First-principles data

* tetragonal SrCaW2O8 (space group No. 82): PBE0 bandgap calculated with the PBE0 hybrid functional 6.65 eV
* Zr2TiO6 (space group Pbcn): PBE0 bandgap calculated with the PBE0 hybrid functional 5.84 eV